Computed values

Task: estimate the r2SCAN + Boltzmann transport with a constant mean free path result for NbPt3 (P21/m) (r2SCAN structure, axes a < b < c) (remark: this method missed its lab check; the mean Hall coefficient's sign depends on the scattering that is assumed; so anisotropic that a polycrystal's value can lie far from the mean).
Answer: ordinary ⟨RH⟩ (295 K, B → 0, orientation average) -3.94 ×10⁻¹⁰ m³/C